Task: estimate the ωB97M-V//r2SCAN+rVV10 result for the reaction AlI* + 2 F* → Al vacancy + AlF2I(g) at a top Al atom (originally bonded to 5 F) on α-AlF3(01-12) at its fivefold site (1.92 nm² cell) (remark: not checked against measurements; a state may be metastable).
Answer: etch product desorption energy 4.81 eV

Q: What does r2SCAN+rVV10 give for the reaction Al(hfac)3* → Al vacancy + Al(hfac)3(g) at a top Al atom (originally bonded to 3 F and 3 O) on fluorinated α-Al2O3(0001), with 10.2 F per nm² (in a rebuilt form of the surface, 1.37 nm² cell) (remark: not checked against measurements; a state may be metastable; crowded by its periodic images; the starting site has a lower form; the surface has many rebuilt forms, and lower ones may exist)?
A: The etch product desorption energy is 3.66 eV.